tetragonal NbRu3 in I4/mmm
functional: AM05
remark: doubtful: it includes the strain energy of another functional's geometry
E_f: -0.1 eV per atom

SrMg4InPd2 in Immm
functional: r²SCAN
E_f: -0.5 eV per atom